Simulation summary

1. monoclinic La6IrPt2Br3 (lanthanum iridium platinum bromide) (#12): r2SCAN+rVV10 bare intraband plasma frequency ħω_p 2.53 eV, smallest eigenvalue of the unscreened plasma frequency tensor 1.16 eV, lowest plasmon frequency 10.63 eV, solar absorptivity of the opaque material 59 %, daylight transmittance of a 10 nm film 58 %, width of the photon-energy range with hyperbolic dispersion 0.10 eV
2. Ca4Pd3Ag (P4/mmm): r²SCAN bare intraband plasma frequency ħω_p 4.76 eV, smallest eigenvalue of the unscreened plasma frequency tensor 4.66 eV, lowest plasmon frequency 9.59 eV, plasmonic figure of merit −ε′/ε″ at 633 nm 1.8, solar absorptivity of the opaque material 30 %, daylight transmittance of a 10 nm film 51 %
3. Pd5AlSi (P4/mmm): r²SCAN bare intraband plasma frequency ħω_p 5.21 eV, smallest eigenvalue of the unscreened plasma frequency tensor 4.98 eV, lowest plasmon frequency 16.73 eV, plasmonic figure of merit −ε′/ε″ at 633 nm 0.07, solar absorptivity of the opaque material 38 %, daylight transmittance of a 10 nm film 17 %
4. tetragonal Li2TiTaIr2Ga2 (#115): r²SCAN bare intraband plasma frequency ħω_p 2.99 eV, lowest plasmon frequency 0.84 eV, transparency window width above the plasmon energy 0.00 eV, solar absorptivity of the opaque material 55 %, daylight transmittance of a 10 nm film 16 %, width of the photon-energy range with hyperbolic dispersion 0.00 eV
5. tetragonal Sr2Pt4ZnGa3 intermetallic (#115): r²SCAN bare intraband plasma frequency ħω_p 4.69 eV, smallest eigenvalue of the unscreened plasma frequency tensor 3.66 eV, lowest plasmon frequency 12.35 eV, plasmonic figure of merit −ε′/ε″ at 633 nm 0.67, solar absorptivity of the opaque material 34 %, daylight transmittance of a 10 nm film 34 %
6. cubic MgAuZn4 intermetallic (#216): r²SCAN bare intraband plasma frequency ħω_p 5.76 eV, lowest plasmon frequency 12.29 eV, plasmonic figure of merit −ε′/ε″ at 633 nm 0.37, solar absorptivity of the opaque material 31 %, daylight transmittance of a 10 nm film 9 %, mean imaginary part of the interband dielectric function from 800 to 2500 nm 33
7. Sr2RhIr3Ge4 (P-4m2): r²SCAN bare intraband plasma frequency ħω_p 3.81 eV, smallest eigenvalue of the unscreened plasma frequency tensor 1.83 eV, lowest plasmon frequency 15.30 eV, plasmonic figure of merit −ε′/ε″ at 633 nm 0.38, solar absorptivity of the opaque material 40 %, daylight transmittance of a 10 nm film 31 %
8. PtPb2 (I4/mcm): r²SCAN bare intraband plasma frequency ħω_p 5.34 eV, smallest eigenvalue of the unscreened plasma frequency tensor 4.35 eV, lowest plasmon frequency 12.01 eV, plasmonic figure of merit −ε′/ε″ at 633 nm 0.43, solar absorptivity of the opaque material 32 %, daylight transmittance of a 10 nm film 18 %
9. cubic VMnIrZn intermetallic (#216): r²SCAN bare intraband plasma frequency ħω_p 5.19 eV, lowest plasmon frequency 15.45 eV, solar absorptivity of the opaque material 43 %, daylight transmittance of a 10 nm film 22 %, mean imaginary part of the interband dielectric function from 800 to 2500 nm 29
10. monoclinic PtSnBi3 intermetallic (#12): r2SCAN+rVV10 bare intraband plasma frequency ħω_p 3.57 eV, smallest eigenvalue of the unscreened plasma frequency tensor 3.32 eV, lowest plasmon frequency 13.73 eV, plasmonic figure of merit −ε′/ε″ at 633 nm 0.23, solar absorptivity of the opaque material 34 %, daylight transmittance of a 10 nm film 14 %
11. tetragonal SrYAu intermetallic (#129): r²SCAN bare intraband plasma frequency ħω_p 2.77 eV, smallest eigenvalue of the unscreened plasma frequency tensor 1.90 eV, lowest plasmon frequency 6.12 eV, plasmonic figure of merit −ε′/ε″ at 633 nm 0.28, solar absorptivity of the opaque material 50 %, daylight transmittance of a 10 nm film 43 %
12. hexagonal Hf6RuTe2 (hafnium ruthenium telluride) (#189): r²SCAN bare intraband plasma frequency ħω_p 3.64 eV, smallest eigenvalue of the unscreened plasma frequency tensor 1.96 eV, lowest plasmon frequency 18.96 eV, solar absorptivity of the opaque material 43 %, daylight transmittance of a 10 nm film 21 %, width of the photon-energy range with hyperbolic dispersion 0.00 eV
13. Ru2WGa (Fm-3m): r²SCAN bare intraband plasma frequency ħω_p 3.81 eV, lowest plasmon frequency 15.90 eV, solar absorptivity of the opaque material 48 %, daylight transmittance of a 10 nm film 14 %, mean imaginary part of the interband dielectric function from 800 to 2500 nm 19
14. orthorhombic La2PdPtSn4 intermetallic (#38): r²SCAN bare intraband plasma frequency ħω_p 3.99 eV, smallest eigenvalue of the unscreened plasma frequency tensor 2.96 eV, lowest plasmon frequency 12.55 eV, solar absorptivity of the opaque material 46 %, daylight transmittance of a 10 nm film 28 %, width of the photon-energy range with hyperbolic dispersion 0.00 eV
15. monoclinic La2Pd2Cu3 intermetallic (#12): r²SCAN bare intraband plasma frequency ħω_p 3.92 eV, smallest eigenvalue of the unscreened plasma frequency tensor 2.55 eV, lowest plasmon frequency 9.21 eV, plasmonic figure of merit −ε′/ε″ at 633 nm 0.35, solar absorptivity of the opaque material 41 %, daylight transmittance of a 10 nm film 33 %
16. orthorhombic Ca4Ni3Ga intermetallic (#25): r²SCAN bare intraband plasma frequency ħω_p 3.12 eV, smallest eigenvalue of the unscreened plasma frequency tensor 1.41 eV, lowest plasmon frequency 7.05 eV, plasmonic figure of merit −ε′/ε″ at 633 nm 0.27, solar absorptivity of the opaque material 42 %, daylight transmittance of a 10 nm film 33 %